{"formula": "Pr2Tb3Ga4", "sg": "P21/c", "xc": "r2SCAN+rVV10", "remark": "4f levels left out", "theoretical band gap [eV]": 0.0}